Within r2SCAN, L10 FeNi is found to have a one-dimensional rms displacement of Fe atoms at 0 K of 0.041 angstrom and a one-dimensional rms displacement of Ni atoms at 0 K of 0.040 angstrom.